Simulation summary

Crystal; Symmetry; Case; Method; N(E) within ~0.4 eV of EF [states/eV per atom]
PdPtNi₂Ge₄ (palladium platinum nickel germanide); Pm, No. 6; SL with (m, n) = (1, 1); r2SCAN meta-GGA; 0.299